Computed values

* Se1 Te1 Zn2 [Cm], (30-1) surface, outermost layer Zn, subsurface Zn3Te2Se2, from the bulk band edges: HSE E_vac − E_VBM 5.8 eV
* As2 Cu1 [P21/c], (100) surface, outermost layer Cu, subsurface As: r²SCAN surface energy per unit area 0.4 J m-2
* Hf1 O4 Ti1 [I-4m2], missing O atom (v_O), site 4e at 0 0 0.21: r2SCAN with HSE06 band edges (remark: further charges may be stable; By its imaginary polar vibration the perfect crystal would distort at 0 K, and these numbers are for the undistorted form) (+2/+1) double donor level above the valence band 3.48 eV, (+2/+1) double donor level below the conduction band 0.28 eV
* B1 CdS, (111) surface, outermost layer half a plane of S, subsurface Cd: r²SCAN filled surface-state level above E_v 0.58 eV, tensile surface stress τ averaged over in-plane directions -0.2 N/m